{"compound": "BaCaScTaO6", "space_group": "F-43m", "method": "DFT (LDA)", "remark": "doubtful: the cell and its end members may not have kept one structure", "energy of mixing from Ba2ScTaO6 and Ca2ScTaO6 in the Fm-3m structure [meV/atom]": 9.543}